Simulation summary

glassy Ga$_2$O$_3$, Ga atom (with a share of the trapped electrons; neighbours O at 1.81, 1.91 and 1.96 Å; nearest metal Ga at 2.48 Å; 1.55 Å from the defect) at an O vacancy (charge 0; the missing O was bonded to 4 Ga; nearest metals Ga at 1.5 Å, Ga at 1.8 Å, Ga at 2.3 Å, Ga at 2.3 Å and Ga at 3.4 Å)
functional: HSE06 ΔSCF on r2SCAN geometries
remark: not checked against measurements; a learned potential made the glass
Ga 2p chemical shift in binding energy, referenced to the average of all Ga sites in the defect-free film: -0.89 eV

amorphous InGaZnO4, metal atom (of those within 4 Å) whose 1s level changes most at interstitial H (charge +1)
functional: r2SCAN ΔSCF
remark: not checked against measurements; a learned potential made the glass; without the cell's charged background, about 0.2 eV higher per unit of positive charge; some sites include a lasting rearrangement of the glass
Ga 2p BE shift vs. the defect-free film's Ga mean (average of 25 Ga sites): 0.29 eV
ΔE$_B$(Ga 2p) relative to the Ga average in the defect-free film (minimum of 25 Ga sites): -0.17 eV
Ga 2p chemical shift with respect to the average Ga 2p binding energy in the defect-free film, highest of 25 sites where that atom is gallium: 0.65 eV
avg. ΔBE(Ga 2p) (17 sites bonded to 4 O, vs. mean Ga BE of the defect-free film): 0.34 eV
avg. ΔBE(Ga 2p) (8 sites bonded to 5 O, vs. mean Ga BE of the defect-free film): 0.20 eV
In 3d BE shift vs. the defect-free film's In mean (average of 11 In sites): 0.20 eV

wurtzite GaN (P63mc), Sb on Ga's site, charge +2, atom: Ga with 4 N at 1.92 to 2.01 Å, 3.3 Å from the defect
functional: HSE06 ΔSCF on r2SCAN geometries
remark: such values missed their lab check, which had only other elements
Ga 2p binding energy shift with respect to the pristine bulk: 0.93 eV